Simulation summary

3R-gallium selenide, Se(Ga)× (site 2 of 2), (0001) biaxial strain ε = -1%, 28-atom cell, Ga-rich limit by PBE+D4 (remark: doubtful: it includes the strain energy of another functional's geometry) => defect formation enthalpy ΔH_f 3.91 eV
TaWCN in No. 25, O(N), doped with 12.5% oxygen, biaxially strained by -2% in the ordered crystal's own (001) plane by PBEsol => density of states within about 0.4 eV of the Fermi energy 0.087 states/eV per atom